Formula & System & Functional & Remark & Result \\
\hline
boron nitride & primary knock-on boron atom, hexagonal BN structure, atom with 3 N neighbours, 192 atoms at 0 K, lattice from r2SCAN+rVV10, recoil direction [-1 0.31 0.69 0.57] (47° from a bond), passing 0.8 Å from the N atom 4.0 Å along the path, one run with a 42.8 eV recoil & r²SCAN molecular dynamics & - & potential energy relative to the perfect crystal at 22.73 fs 25.85 eV; potential energy relative to the perfect crystal at 34.48 fs 32.83 eV; potential energy relative to the perfect crystal at 50.63 fs 32.67 eV; potential energy relative to the perfect crystal at 77.72 fs 33.87 eV; potential energy relative to the perfect crystal at 113.78 fs 30.51 eV; potential energy relative to the perfect crystal at 172.07 fs 28.57 eV \\
InGaZnO4 & recoiling O atom, layered, Ga/Zn-ordered structure, axes b < a < c, bonded to 2 Ga and 2 Zn, 182-atom cell at 0 K, kicked about 3° off the line of one of its bonds, away from that neighbour, 62° from pointing at a bonded neighbour, 102° from the c axis, on a line that passes 1.0 Å from the O atom 4.2 Å ahead, one trajectory after a recoil of 15.7 eV & r²SCAN & not checked against measurements; may be off, as a trajectory didn't conserve energy well; may depend on the k-points and the cell's size & highest potential energy of any trajectory frame, referenced to the ideal crystal 11.64 eV \\